Q: What does rigid-ion Morse (force field) give for rhombohedral Zn₇MgO₈ (R3m, no. 160) (-1.5% (101̄0) biaxial strain, out-of-plane dimension fixed)?
A: The energy relative to the unstrained cell is 5.649 meV/atom and the mean in-plane stress, positive in tension is -5.336 GPa.

Q: What does GGA-PBEsol give for monoclinic Lu₂YLaO₆ (Pm, no. 6) (uniaxial strain ε = -1% along [100])?
A: The energy relative to the unstrained cell is 0.597 meV/atom and the uniaxial stress, positive in tension is -1.232 GPa.

Q: What does GGA-PBEsol give for cubic GaRhLi₂ (F4̄3m, no. 216) (ε_biax = -1.5% in the (001) plane) (remark: doubtful)?
A: The energy relative to the unstrained cell is 2.080 meV/atom.

Task: estimate the GGA-PBEsol result for trigonal Al₂Ga₄N₃P₃ (P3m1, no. 156) (ε_biax = -1% in the (0001) plane).
Answer: energy relative to the unstrained cell 2.328 meV/atom and mean in-plane stress, positive in tension -2.476 GPa

Task: estimate the RPBE result for orthorhombic InAlAsBi (Pmm2, no. 25) (applied [010]–[001] shear of +3.6%).
Answer: energy relative to the unstrained cell 3.668 meV/atom and shear stress 1.011 GPa

Task: estimate the MACE-MPA-0 (machine-learned potential) result for tetragonal CdBaAsF (P4/nmm, no. 129) (uniaxial strain ε = +2% along [001]).
Answer: energy relative to the unstrained cell 1.038 meV/atom and uniaxial stress, positive in tension 0.691 GPa

Q: What does LDA give for wurtzite indium antimonide (P6₃mc, no. 186) (applied [11̄00]–[112̄0] shear of +2.25%)?
A: The energy relative to the unstrained cell is 1.035 meV/atom and the shear stress is 0.472 GPa.

Task: estimate the MACE-MPA-0 (machine-learned potential) result for wurtzite cadmium sulfide (P6₃mc, no. 186) (+2% (0001) biaxial strain, out-of-plane dimension fixed).
Answer: energy relative to the unstrained cell 7.277 meV/atom and mean in-plane stress, positive in tension 2.115 GPa